DFT results

Task: estimate the r2SCAN result for Ag2MnSnS4 (space group Pmn21, no. 31) (T = 300 K).
Answer: median free path of the heat carriers 25 nm, thermal-conductivity-weighted median phonon group velocity 1.5 km/s and median relaxation time τ of the heat carriers 14 ps